Be2AlPSe2 (space group Cmc21) | HSE | calculated least direct gap: 3.50 eV | calculated band gap with spin-orbit coupling: 3.30 eV | density: 3.55 g/cm³ | energy above competing phases: 45 meV/atom
NaZnSnSb (space group P2<sub>1</sub>, No. 4) | HSE | calculated least direct gap: 0.65 eV